One Ar atom in porous organosilicate glass (SiCOH) with two methyl groups to three Si (modelled as Si27C18O45H54) (at one cell's lowest site, centred 2.91 Å from the nearest atom of the undisturbed glass, closest contact Ar to H 3.00 Å) was studied in r²SCAN+rVV10 (remark: not checked against measurements; the glass is a bond-switching model), where its solution energy (from the free gas, negative if bound) equals -0.20 eV and its zero-point correction to the solution energy equals 0.01 eV.